DFT results

MFM capacitor of wurtzite-structure Al₀.₆₇Sc₀.₃₃N (0001) on Pt(111) and under W(110), with the electrodes shorted, 8 cation planes thick, ordered alloy with zigzag chains of the rarer cation, fcc Pt and bcc W strained to fit the film, abrupt single-domain model, polarized away from the top interface, at the interface that the polarization points toward by r²SCAN+rVV10 (remark: not checked against measurements; an electrode reconstructed) -> areal density of contacts from the film's Al to the electrode's Pt 7.2 per nm², shortest length of contacts from the film's Al to the electrode's Pt 2.52 Å, mean length of contacts from the film's Al to the electrode's Pt 2.53 Å, areal density of contacts from the film's Sc to the electrode's Pt 14.5 per nm², shortest length of contacts from the film's Sc to the electrode's Pt 2.66 Å, mean length of contacts from the film's Sc to the electrode's Pt 3.12 Å